First-principles data

ωB97M-V//ωB97X-D3(BJ) predicts that the gas-phase reaction WCl5 + cyclo[OSiH2OSiH2OSiH2] → W(OSiH2OSiH2OSiH2Cl)Cl4 (second reactant: a molecular model of a siloxane ring of three Si; surface modeled: silica) (remark: not checked against measurements; strong spin-orbit coupling is left out) has an enthalpy of the doublet transition state relative to the separated reactants at 298 K of 28.9 kJ mol⁻¹.

r2SCAN+rVV10 gives the reaction GeH3(g) + H* → GeH4(g) (abstraction by a radical) at a surface Si atom on Si(001)-(2×1):H (2.36 nm² supercell) (remark: not checked against measurements) an energy of adsorption of the unreacted species (exothermic taken as negative) of -0.23 eV, an energy of the separated products relative to the separated reactants of -0.24 eV, a pre-desorption reaction energy E_rxn (vs. separated reactants) of -0.39 eV and a desorption energy of the gaseous byproduct of 0.16 eV.

r²SCAN gives vacancy-mediated Cr diffusion on the Ru sublattice in hexagonal close-packed Ru (path: the lowest for long-range travel) (remark: a rival form or path lies close; the same calculation in PBEsol missed its lab check) a ΔV_m (> 0 if the migration barrier rises under compression) of 1.9 Å3, a slope of migration energy vs. tensile biaxial strain in the (001) plane of -62 meV/%, a min. dE_m/dε over orientations (uniaxial stress ∥ [100], tensile ε > 0) of -53 meV/% and a max. dE_m/dε over orientations (uniaxial stress ∥ [100], tensile ε > 0) of 20 meV/%.

r²SCAN gives vacancy-mediated F diffusion on the N sublattice in osbornite (TiN) (path: the lowest for long-range travel) (remark: a rival form or path lies close; not checked against measurements) a lowest principal value of the elastic dipole difference, saddle point minus orientation-averaged ground state (positive = expansive) of 3.0 eV, an intermediate principal value of the saddle-point elastic dipole tensor relative to the orientation-averaged ground state (positive = expansive) of 8.4 eV and a ΔP_max, largest principal elastic dipole of the transition state after subtracting the orientation-averaged ground-state dipole (positive for dilatation of the crystal) of 17.7 eV.

PBEsol on rescaled r2SCAN geometries predicts that the F_{i} defect in Ni3Si (Pm-3m) (1 bar F2 atmosphere, in the absence of compound formation) (remark: not checked against measurements) has a log₁₀ solubility of F (F/host atomic ratio) at 100 °C of -31.3, a log₁₀ solubility of F (F/host atomic ratio) at 400 °C of -19.3 and a log₁₀ solubility of F (F/host atomic ratio) at 800 °C of -13.6.

LDA gives GaN constrained to the flat-layered hexagonal structure with Sc (50% of total cations) segregated to every second cation layer along [0001] (σ = 0, Ga24Sc24N48 supercell) an a of 3.504 Å and a c lattice parameter of 4.429 Å.

HSE06-D3//r2SCAN+rVV10 gives SiMe3Cl adsorbed on fluorinated anatase TiO2(101), with 5.2 terminal F and 5.2 bridging F per nm² (adsorbed as the whole molecule, 0.86 per square nanometre) (remark: not checked against measurements) an adsorption energy (negative if bound) of -0.48 eV.

binary-encounter-Bethe (BEB) theory on Hartree-Fock orbitals with an ωB97M-V threshold gives gaseous AlOCl (name: chlorooxoaluminium) (remark: not checked against measurements) a total cross section for ionization by electron impact at 100 eV of 7.29 Å², a total cross section for ionization by electron impact at 200 eV of 5.77 Å², a total cross section for ionization by electron impact at 500 eV of 3.38 Å² and a total cross section for ionization by electron impact at 1000 eV of 2.04 Å².

HSE06 gives the Ag_{Ga} defect in InGaZnO4 (P2/m) (Ga and Zn ordered in rows, charge +1, spin 1/2, about Cs symmetry, nucleus: Ag with 5 O at 1.97 to 2.25 Å, part of the defect, 2.25 Å from the atom with the most spin) (remark: transition-metal guests' couplings missed their lab check; the orbital term is left out, and may be large) a b(¹⁰⁷Ag) (A∥ = a + 2b) of -12.0 MHz.

rev-vdW-DF2 predicts that an ordered monolayer of the carboxylic acid C19H38O2 (R-COOH → RCOO* + ½ H2, R = octadecyl) on clean W(110) single-crystal surface (1-molecule cell, 3.54 molecules/nm²) (remark: this kind of calculation missed its lab check; such tilts were far too large; a carboxylate has bent over, and binds through its carbon too) has an angle between the chain axis and the surface normal of 53 degrees.

ωB97M-V//ωB97X-D3(BJ) predicts that the post-reactive complex for CH3CH2SH + Si(OCH3)(OSiH3)3 → Si(OH)(OSiH3)3 + CH3CH2SCH3 (gas phase) (singlet; second reactant: a molecular model of a methoxy group; surface modeled: silica) (remark: not checked against measurements) has a H − H(separated reactants) at 298 K of -77.9 kJ mol⁻¹.

RPBE//r2SCAN+rVV10 gives the reaction SiMe3(NHSiMe3) → hmds* + H* (by N-H scission; SiMe3(NHSiMe3) = hexamethyldisilazane) on bare Cu(111) (0.88 nm² cell) (remark: r2SCAN+rVV10 missed its lab check on barriers; crowded by its periodic images) an activation barrier relative to the adsorbed state of 2.50 eV and an E_TS − E(separated reactants) of 3.07 eV.

HSE06 gives the Ga_{Al}–V_{N} center in w-AlN (lowest-energy configuration for each charge state) (remark: not checked against measurements) a defect relaxation volume for q = 0 of 1.0 Å3, a slope of the defect formation energy versus biaxial strain in the (001) plane (tensile positive) for charge state 0 of -5 meV/%, a dE_f/dε for uniaxial stress ∥ [100] (ε > 0 in tension, q = 0, min. over orientations) of -35 meV/% and a highest slope of formation energy vs. tensile strain among defect orientations, uniaxial stress along [100], charge 0 of 25 meV/%.

HSE06 (partly with r2SCAN force constants) + T-matrix and Boltzmann transport gives Mo on B's site in zinc-blende BP (F-43m) (charge +1, 2 unpaired electrons, no free-carrier scattering, 1e20 defects/cm³) (remark: the same calculation in r2SCAN missed its lab check on dopants that give free carriers; leaves out scattering by the defect's spin or reorientation; from a small supercell, whose images affect the defect strongly) a lattice contribution to the thermal conductivity at 200 K of 192 W/(m K), a lattice contribution to the thermal conductivity at 400 K of 110 W/(m K) and a lattice contribution to the thermal conductivity at 600 K of 83.9 W/(m K).

r²SCAN predicts that interstitial C in monoclinic HfO2 (P21/c) (in the lowest form on its migration path) (remark: a rival form or path lies close; an unsure charge correction; not checked against measurements) has a relaxation volume (charge state +4, electron reservoir at the VBM) of 16.0 Å3 and a trace of the relaxation volume tensor for q = +4, E_F at the CBM of 19.5 Å3.

HSE06 predicts that the As_{O} defect in HfZrO4 (P-1) (at the 2i position of the ordered alloy, a site surrounded by 1 Hf, 2 Zr and 1 O atoms at 2.20 Å on average) (remark: the host's gap may be too narrow; not checked against measurements) has a trap level E_t − E_v (3+/+) of 2.78 eV, a trap depth E_c − E_t (3+/+) of 2.67 eV, a trap level E_t − E_v (+/-) of 3.55 eV and a trap depth E_c − E_t (+/-) of 1.90 eV.

GGA-PBEsol gives the Al_{Mg} defect in B1 MgO (q = +1) a d_Al–O (6 nearest O) of 1.98 Å and an Al–O stretching force constant for the 6 nearest O neighbors of 1.1 eV/Å².

r²SCAN predicts that a Zn atom (bonded to 4 O; 3.94 Å from the defect) at interstitial H (charge -1; as H on metal; nearest metals Zn at 1.6 Å, In at 1.9 Å, Zn at 2.7 Å, Zn at 2.8 Å and Zn at 2.8 Å) in a-In-Zn-O (cation ratio In:Zn = 1:2) (remark: such values missed their lab check; a learned potential made the glass; the structure isn't a minimum in HSE06; usually not the lowest form at this charge) has a QCC C_Q for Zn-67 of 25.7 MHz and a η (EFG) of 0.74.

rev-vdW-DF2 on r2SCAN+rVV10 geometries predicts that a lone Na atom on free-standing graphene with a single C vacancy, strained by +6% biaxially (remark: the same calculation in r2SCAN+rVV10 missed its lab check; the saddle is unconfirmed) has a transition-state energy relative to the isolated atom, for passage through the sheet of 0.69 eV and an E_TS for penetration vs. adatom on the pristine sheet of 1.95 eV.

DD-PBE0 gives H interstitial in an amorphous In-Zn mixed oxide (In:Zn = 1:3 by moles of metal) (simulation cell of 153 atoms, sample ID 4) (remark: a learned potential made the glass; not checked against measurements) an energy below the CB edge at which the formation energies of the most stable +1 site and the most stable -1 site cross (hydride only for charge -1) of -0.70 eV and a CTL (+1/-1) depth from the CBM, most stable site at each charge of -0.68 eV.

CCSD(T)//ωB97X-D3(BJ) predicts that gaseous SiF3(OH) (name: trifluoro(hydroxy)silane) (remark: not checked against measurements) has a VIE of 13.94 eV and an AIE of 12.85 eV.

ωB97M-V//ωB97X-D3(BJ) predicts that the reactant complex of the gas-phase abstraction Ir(EtCp)(cod) + OH → Ir(cyclo[C(CHCH3)CHCHCHCH])(cod) + H2O (doublet; cod: 1,5-cyclooctadiene) (remark: not checked against measurements) has a H − H(separated reactants) at 298 K of -89.8 kJ mol⁻¹.

HSE06 on r2SCAN geometries gives an In atom (bonded to 5 O; 3.42 Å from the defect) at interstitial H (charge +1; as a hydroxyl; nearest metals In at 2.6 Å, In at 2.6 Å, In at 2.7 Å, In at 2.8 Å and In at 2.8 Å) in amorphous In-Zn oxide (In:Zn = 1:1) (remark: such values missed their lab check, which had only other elements; a learned potential made the glass; includes a lasting rearrangement of the glass) a C_Q(¹¹⁵In) of -218 MHz.

r²SCAN gives the H_{i} defect in hexagonal BN (experimental lattice constants, q = +1, C_3v point group) a hydrogen–nitrogen bond distance in the defect center of 1.040 Å, a d(H···N) from the defect H to the closest acceptor it faces of 2.502 Å and a net integrated spin magnetization of 0 μ_B.

ωB97M-V/SMD//B3LYP-D4 gives the wet-etch step in which aqueous H2F3⁻ breaks the Si-H bond in silicon native oxide (modeled as the cluster Si(OSiH3)3-H) (3 added explicit waters, c(etchant) = 1 mol/L, along the associative path) (remark: this method missed its lab check; B3LYP-D4 and ωB97M-V disagree, so the saddle may be misplaced) a largest free energy barrier at 25 °C measured from the reactants or any preceding minimum of 76.6 kJ mol⁻¹, a common logarithm of the transition-state theory (TST) rate per bond per second in 1 molar etchant at 25 °C of -0.6 and a decimal logarithm of the second-order Eyring rate coefficient per bond in dm³ mol⁻¹ s⁻¹ at 25 °C and infinite dilution of -0.6.

PBE0-D3(BJ)//ωB97X-D3(BJ) gives gaseous MoMeF (name: fluoro(methyl)molybdenum) (remark: not checked against measurements) a VIE of 8.16 eV, an AIE of 8.03 eV and a vertical electron affinity EA_v of 0.52 eV.

LAK on r2SCAN geometries gives a Zn atom (bonded to 4 O; 3.82 Å from the defect) at interstitial H (charge +1; as a hydroxyl; nearest metals In at 2.6 Å, Ga at 2.6 Å, In at 2.7 Å, Ga at 2.8 Å and In at 2.8 Å) in In-Ga-Zn oxide (amorphous, 2:1:1 metal atomic ratio) (remark: such values missed their lab check; a learned potential made the glass) a QCC C_Q for Zn-67 of 25.0 MHz.

rev-vdW-DF2 predicts that acetic acid adsorbed on bare NiSi(010), in the setting Pnma, whose b is the shortest axis (coverage 0.89 per nm², reacted: split into C2H3O (on Ni and Si) and OH (on Si), 1 C-O bond opened) (remark: not checked against measurements; the thin slab distorts; the surface is metastable, as it has a lower form; other products may be lower) has a reactive chemisorption energy, gas-phase reference (negative = exothermic) of -2.49 eV.

optB86b-vdW on r2SCAN geometries gives the Ga_{Ni} defect in NiAl (Pm-3m) (remark: not checked against measurements) a dissolution energy of Ga with elemental bulk Ga and Ni as reference states of 1.83 eV.

ωB97M-V//ωB97X-D3(BJ) predicts that gas-phase cleavage of the parent ion NbOF2⁺ into the fragment ion NbOF⁺ and atomic F (remark: not checked against measurements) has a dissociation energy at 0 K of 5.45 eV.

RPBE ΔSCF on r2SCAN+rVV10 geometries gives a Zn atom (bonded to 2 C, and to 2 Ru of the surface) of intact adsorbed ZnMe2 on clean (110) surface of RuAl (adsorbed at an areal density of 1.00/nm²) (remark: not checked against measurements; at best metastable, as a reacted form is lower) a core-level Zn 2p3/2 binding-energy shift (relative to Zn bonded to 2 C in gaseous ZnMe2, after adding the adsorbate-free surface's work function) of -2.71 eV.

r2SCAN-D4//PBE0-D3(BJ) gives the gas-phase reaction Al(CF3)Cl2 → Al(CF3)Cl + Cl (remark: not checked against measurements) a bond strength as the dissociation enthalpy at T = 298 K of 477.1 kJ mol⁻¹.